Ge$_{2}$PBr (space group No. 31)
functional: DFT-PBE
hole effective mass m$_{h}$* harmonically averaged over directions: 0.424 m0

In$_{5}$P$_{2}$As$_{3}$ (space group No. 44)
functional: LAK
hole effective mass m$_{h}$* harmonically averaged over directions: 0.152 m0

Bi2Te3 (space group R-3m), sheet, 3 layers
functional: DFT (LDA)
hole effective mass m$_{h}$* harmonically averaged over directions: 0.518 m0

Pb$_{2}$ZrHfO$_{6}$ (lead zirconium hafnium oxide) (space group No. 99)
functional: RPBE
hole effective mass m$_{h}$* harmonically averaged over directions: 0.653 m0

GeSnSiN$_{4}$ (space group No. 24)
functional: DFT-PBEsol
remark: doubtful
hole effective mass m$_{h}$* harmonically averaged over directions: 1.742 m0

Ga$_{3}$Al$_{3}$Sb$_{5}$P (space group No. 8)
functional: DFT-PBEsol
hole effective mass m$_{h}$* harmonically averaged over directions: 0.112 m0
energy relative to the composition-weighted average of GaAlP$_{2}$ and GaAlSb$_{2}$ in their Cm forms: 36.60 meV/atom

Ca$_{4}$SnPbO$_{8}$ (calcium tin lead oxide) (space group No. 10)
functional: DFT-PBEsol
remark: doubtful
hole effective mass m$_{h}$* harmonically averaged over directions: 2.398 m0

Cd5ZnSe3Te3 (space group Cm)
functional: DFT-PBEsol
hole effective mass m$_{h}$* harmonically averaged over directions: 0.136 m0

CsPbBrCl$_{2}$ (space group No. 31)
functional: MS2
hole effective mass m$_{h}$* harmonically averaged over directions: 1.686 m0

K$_{2}$PdBr$_{3}$Cl (space group No. 38)
functional: rSCAN
remark: doubtful
hole effective mass m$_{h}$* harmonically averaged over directions: 3.202 m0

Al$_{4}$As$_{3}$P (space group No. 215)
functional: LAK
hole effective mass m$_{h}$* harmonically averaged over directions: 0.305 m0
polycrystalline shear modulus in the Voigt-Reuss-Hill approximation: 50.35 GPa
Young's modulus (Voigt–Reuss–Hill average): 124.3 GPa
maximum zone-centre phonon frequency ω$_{max}$ of the modelled cell: 405.3 cm^-1
energy relative to the composition-weighted average of AlAs and AlP in their F$\bar{4}$3m forms: 7.232 meV/atom
ν$_{H}$: 0.234

HfZrSiGeO$_{8}$ (space group No. 3)
functional: DFT-r2SCAN
remark: doubtful
hole effective mass m$_{h}$* harmonically averaged over directions: 5.085 m0